First-principles data

Sc2InN [P63/mmc]
functional: r2SCAN
heat of formation: -1.35 eV atom⁻¹

ScZrZn [P4/nmm]
functional: optB86b-vdW
heat of formation: -0.22 eV atom⁻¹

ZnIn2S2Te2 [P1]
functional: MACE-MPA-0 (machine-learned potential)
heat of formation: -0.51 eV atom⁻¹

tetragonal RuPdNi₂Si₂ [No. 99]
functional: SCAN
heat of formation: -0.59 eV atom⁻¹

tetragonal V₂Ir₃Sn [No. 123]
functional: HSE06
heat of formation: -0.37 eV atom⁻¹

monoclinic Ni₂SnPb₇ [No. 5]
functional: PBEsol
heat of formation: 0.10 eV atom⁻¹

tetragonal HfPt₂Zn [No. 123]
functional: r2SCAN+SOC
heat of formation: -0.77 eV atom⁻¹

tetragonal MgZn₃Zr₄Rh₄ [No. 107]
functional: r2SCAN+rVV10
heat of formation: -0.53 eV atom⁻¹

rhombohedral barium tin oxide [No. 148]
functional: r2SCAN
heat of formation: -2.35 eV atom⁻¹

rhombohedral InScO₂ [No. 166]
functional: RPA@r2SCAN
heat of formation: -1.86 eV atom⁻¹

monoclinic digallium triselenide
functional: LDA
heat of formation: -0.55 eV atom⁻¹
experimental value: Ga2Se3 (cubic, F-43m): formation enthalpy -408.8 kJ/mol (298 K)

elpasolite Cs₂KGaF₆
functional: LDA
remark: doubtful: it includes the strain energy of another functional's geometry
heat of formation: -3.03 eV atom⁻¹

tetragonal Zn₂SeTe [No. 123]
functional: MS2
heat of formation: -0.23 eV atom⁻¹

BaCaScTaO6 [F-43m]
functional: r2SCAN+D3(BJ)-ATM
heat of formation: -3.46 eV atom⁻¹

tetragonal HfZrRu₂Sn₂ [No. 115]
functional: LDA
remark: doubtful: it includes the strain energy of another functional's geometry
heat of formation: -0.30 eV atom⁻¹

rhombohedral Li₂SiTeO₆ [No. 146]
functional: r2SCAN
heat of formation: -2.05 eV atom⁻¹

rhombohedral NbMo₂C₂ [No. 166]
functional: r2SCAN+SOC
heat of formation: -0.32 eV atom⁻¹

trigonal NaAgZnS₂ [No. 156]
functional: BEEF-vdW
heat of formation: -0.64 eV atom⁻¹

orthorhombic Sn₂GeSi [No. 24]
functional: LAK
remark: doubtful: it includes the strain energy of another functional's geometry
heat of formation: 0.14 eV atom⁻¹

monoclinic Ru₂RhNi [No. 10]
functional: optB86b-vdW
heat of formation: 0.14 eV atom⁻¹

orthorhombic AgZn₂Al [No. 59]
functional: r2SCAN+rVV10
heat of formation: 0.01 eV atom⁻¹

tetragonal Ba₃Lu₂S₆ [No. 139]
functional: r2SCAN
heat of formation: -2.38 eV atom⁻¹

tetragonal Na₂TeBr₄I₂ [No. 87]
functional: r2SCAN-L
remark: doubtful: it includes the strain energy of another functional's geometry
heat of formation: -0.97 eV atom⁻¹

orthorhombic PdPtSi₂ [No. 31]
functional: SevenNet-l3i5 (machine-learned potential)
heat of formation: -0.63 eV atom⁻¹

MoMnAl [I4mm]
functional: HSE06
heat of formation: 0.36 eV atom⁻¹

monoclinic CaZnSi [No. 12]
functional: WC
heat of formation: -0.45 eV atom⁻¹

rhombohedral Al₈PAs₇ [No. 160]
functional: PBEsol
heat of formation: -0.45 eV atom⁻¹

cubic Mg₇Sn [No. 225]
functional: HSE06
remark: doubtful: it includes the strain energy of another functional's geometry
heat of formation: -0.05 eV atom⁻¹

tetragonal TiRu₂P₂ [No. 139]
functional: PET-MAD-S 1.6 (machine-learned potential)
heat of formation: -0.77 eV atom⁻¹

tetragonal Rb₄SSe [No. 123]
functional: MS2
heat of formation: -1.13 eV atom⁻¹

trigonal Ga₄N₃P [No. 156]
functional: r2SCAN
heat of formation: -0.40 eV atom⁻¹

Ga2BAs3 [P3m1]
functional: LDA
heat of formation: -0.04 eV atom⁻¹